TaVFe₂P₂ in Pmn2₁, no. 31
functional: rSCAN
average DOS within approximately ±0.4 eV of the Fermi level: 0.531 states/eV per atom

B19 TiPt in Pmma, Zr substituting for Ti, 12.5% Zr
functional: GGA-PBEsol
average DOS within approximately ±0.4 eV of the Fermi level: 0.973 states/eV per atom

MoNi₂Si₃ in Pmc2₁, no. 26, point defect Fe(Mo), 1 in 4
functional: r²SCAN
average DOS within approximately ±0.4 eV of the Fermi level: 0.272 states/eV per atom
spin polarization around the Fermi energy: 9.15 %
total magnetic moment per cell: 1.973 μB
maximum site-projected spin moment: 1.934 μB

CsCl-type MnPd
functional: DFT-LDA
average DOS within approximately ±0.4 eV of the Fermi level: 0.741 states/eV per atom
maximum site-projected spin moment: 3.715 μB
measured: MnPd (P4/mmm): ordered moment = 4.4 μB (for Mn, neutron diffraction)

Pt₅Sn in C2/m, no. 12, point defect Va(Pt)⁰ (site 3 of 3), 36-atom cell
functional: GGA-PBEsol
average DOS within approximately ±0.4 eV of the Fermi level: 0.781 states/eV per atom

As9Se2S4 in P-1
functional: DFT-LDA
average DOS within approximately ±0.4 eV of the Fermi level: 0.409 states/eV per atom

Mg₂Pt₉Ag in P4/mmm, no. 123
functional: r²SCAN
average DOS within approximately ±0.4 eV of the Fermi level: 0.745 states/eV per atom

Pt₂Sn₃ in P6₃/mmc, no. 194, point defect Al(Sn) (10-fold site), 16.7% Al
functional: rev-vdW-DF2
average DOS within approximately ±0.4 eV of the Fermi level: 0.314 states/eV per atom

Sr₂MgPd₄Sb₃ in P4̄m2, no. 115
functional: DFT-LDA
average DOS within approximately ±0.4 eV of the Fermi level: 0.429 states/eV per atom

MnCoPdNi in P4₂/mmc, no. 131, point defect Va(Mn)⁰, 32-atom cell
functional: GGA-PBEsol
average DOS within approximately ±0.4 eV of the Fermi level: 1.351 states/eV per atom
spin polarization around the Fermi energy: -14.23 %
total magnetic moment per cell: 41.78 μB
maximum site-projected spin moment: 3.272 μB

LaPt₄CuGa₂ in R3̄m, no. 166, point defect Zn(Ga), 25% Zn
functional: r²SCAN
average DOS within approximately ±0.4 eV of the Fermi level: 0.403 states/eV per atom

hexagonal zirconium monophosphide in P6₃/mmc, no. 194
functional: HSE
average DOS within approximately ±0.4 eV of the Fermi level: 0.254 states/eV per atom

C11b Cr2Al in I4/mmm, Mo substituting for Cr, 25% Mo
functional: DFT-LDA
average DOS within approximately ±0.4 eV of the Fermi level: 0.759 states/eV per atom

HfZrInAl in P4mm, no. 99, point defect Sn(In), 1 in 8
functional: optB88-vdW
average DOS within approximately ±0.4 eV of the Fermi level: 0.666 states/eV per atom

AsP₂S₆ in P3̄1m, no. 162
functional: vdW-DF3-opt1
average DOS within approximately ±0.4 eV of the Fermi level: 0.345 states/eV per atom
AsS₂–PS₂ mixing energy (P3̄m1 endmembers as reference): -14.74 meV per atom

Au2Ag in Fddd, Cd substituting for Ag, 1 in 8
functional: HISS
average DOS within approximately ±0.4 eV of the Fermi level: 0.234 states/eV per atom